Simulation summary

Within HSE, Sc on Hf's site next to Ta on Hf's site in HfO2 [Pca21] (charge -1, spin 1/2, about C1 symmetry, nucleus: Sc with 7 O at 2.12 to 2.34 Å, part of the defect, 3.67 Å from the atom with the most spin) (remark: transition-metal guests' couplings missed their lab check; the electron may be partly the host's own) is found to have a Fermi contact hyperfine coupling of ⁴⁵Sc of 0.39 MHz and an anisotropic hyperfine constant b of ⁴⁵Sc (A∥ = a + 2b) of 0.41 MHz.
The Sc_Zr–Cl_O center in baddeleyite (ZrO2) (charge +1, spin 1/2, on the O site with 3 Zr at a mean 2.09 Å, about C1 symmetry, nucleus: Sc with 6 O at 2.01 to 2.30 Å and 1 Cl at 2.41 Å, part of the defect, 2.3 Å from the atom with the most spin) was studied in HSE (remark: transition-metal guests' couplings missed their lab check; this charge is never the stable one), where its Fermi contact hyperfine coupling of ⁴⁵Sc equals -8.24 MHz and its anisotropic hyperfine constant b of ⁴⁵Sc (A∥ = a + 2b) equals 0.54 MHz.
Within r2SCAN on HSE06 geometries, the N_i–Sc_Al center in wurtzite AlN (charge 0, spin 1/2, about Cs symmetry, nucleus: Sc with 6 N at 2.03 to 2.78 Å, part of the defect, 2.08 Å from the atom with the most spin) (remark: transition-metal guests' couplings missed their lab check) is found to have a Fermi contact hyperfine coupling of ⁴⁵Sc of -15.6 MHz and an anisotropic hyperfine constant b of ⁴⁵Sc (A∥ = a + 2b) of 0.72 MHz.
The Si_Hf–Sc_Hf center in HfZrO4 [No. 7] (polar orthorhombic phase, Hf and Zr in alternate (001) planes, charge 0, spin 1/2, about C1 symmetry, nucleus: Sc with 7 O at 2.04 to 2.80 Å, part of the defect, 2.8 Å from the atom with the most spin) was studied in r2SCAN on HSE06 geometries (remark: transition-metal guests' couplings missed their lab check; a lower, rearranged state exists), where its Fermi contact hyperfine coupling of ⁴⁵Sc equals -3.57 MHz and its anisotropic hyperfine constant b of ⁴⁵Sc (A∥ = a + 2b) equals 0.63 MHz.
The Sc_Si–Al_Si center in 4H-SiC [No. 186] (4H polytype, charge -1, spin 1/2, on the hexagonal site of Si and the quasi-cubic site of Si, about Cs symmetry, nucleus: Sc with 4 C at 2.09 to 2.17 Å, part of the defect, 2.14 Å from the atom with the most spin) was studied in DD-PBE0 on HSE06 geometries (remark: transition-metal guests' couplings missed their lab check), where its Fermi contact hyperfine coupling of ⁴⁵Sc equals 57.4 MHz and its anisotropic hyperfine constant b of ⁴⁵Sc (A∥ = a + 2b) equals 31.9 MHz.